Computed values

formula	space group	functional	remark	result
Ca₃(BH₄)₃(BO₃) (calcium borohydride borate)	Cmc2₁	r2SCAN meta-GGA	signs depend on the cell's orientation	Pockels coefficient r13 -0.67 pm/V; Pockels coefficient r51 -0.47 pm/V; Pockels coefficient r33 0.35 pm/V; Pockels coefficient r42 0.03 pm/V; Pockels coefficient r23 0.00 pm/V
AlPO₄ (aluminum phosphate)	P2₁	r2SCAN meta-GGA	signs depend on the cell's orientation	Pockels coefficient r12 0.23 pm/V; Pockels coefficient r41 -0.20 pm/V; Pockels coefficient r52 -0.17 pm/V; Pockels coefficient r63 -0.14 pm/V; Pockels coefficient r43 0.12 pm/V; Pockels coefficient r61 0.09 pm/V
Ag1 In1 Mg2 S4	I4̄2m	r2SCAN meta-GGA	signs depend on the cell's orientation	Pockels coefficient r63 1.81 pm/V; Pockels coefficient r41 1.30 pm/V
Ge1 Hg1 Se4 Sr1	Ama2	r2SCAN and r2SCAN+rVV10	signs depend on the cell's orientation	Pockels coefficient r33 -2.71 pm/V; Pockels coefficient r23 2.53 pm/V; Pockels coefficient r13 -2.46 pm/V; Pockels coefficient r42 2.07 pm/V; Pockels coefficient r51 0.17 pm/V
Ag1 Al1 Se1 Te1	Cc	r2SCAN and r2SCAN+rVV10	signs depend on the cell's orientation	Pockels coefficient r31 0.92 pm/V; Pockels coefficient r62 0.40 pm/V; Pockels coefficient r21 0.25 pm/V; Pockels coefficient r33 -0.14 pm/V
B3 Cd5 F1 O9	Cm	r2SCAN meta-GGA	signs depend on the cell's orientation	Pockels coefficient r62 0.82 pm/V; Pockels coefficient r23 0.18 pm/V; Pockels coefficient r51 0.03 pm/V; Pockels coefficient r53 0.00 pm/V
huntite-type thulium aluminum borate	-	r2SCAN meta-GGA	signs depend on the cell's orientation	Pockels coefficient r11 1.32 pm/V; Pockels coefficient r41 0.11 pm/V
ordered Zr₀.₅Ti₀.₅O₂	P1	r2SCAN meta-GGA	signs depend on the cell's orientation	Pockels coefficient r22 -3.00 pm/V; Pockels coefficient r23 -2.27 pm/V; Pockels coefficient r33 2.15 pm/V; Pockels coefficient r43 -1.07 pm/V; Pockels coefficient r53 -1.00 pm/V; Pockels coefficient r32 -0.87 pm/V
sillenite-type Bi₁₂GeO₂₀	-	r2SCAN meta-GGA	signs depend on the cell's orientation	Pockels coefficient r41 -3.13 pm/V
Bi3 O12 Sb1 W2	P1	r2SCAN meta-GGA	signs depend on the cell's orientation	Pockels coefficient r22 -14.3 pm/V; Pockels coefficient r12 -11.7 pm/V; Pockels coefficient r43 -9.98 pm/V; Pockels coefficient r32 -9.67 pm/V; Pockels coefficient r61 -9.46 pm/V; Pockels coefficient r33 5.47 pm/V
Al2 In1 N3	Cc	r2SCAN meta-GGA	signs depend on the cell's orientation	Pockels coefficient r42 0.23 pm/V; Pockels coefficient r51 0.22 pm/V; Pockels coefficient r31 -0.07 pm/V; Pockels coefficient r53 -0.02 pm/V
CIPS (CIPS)	Cc	r2SCAN and r2SCAN+rVV10	signs depend on the cell's orientation	Pockels coefficient r33 7.12 pm/V; Pockels coefficient r31 1.00 pm/V; Pockels coefficient r53 0.46 pm/V; Pockels coefficient r51 0.42 pm/V; Pockels coefficient r42 0.40 pm/V; Pockels coefficient r23 -0.34 pm/V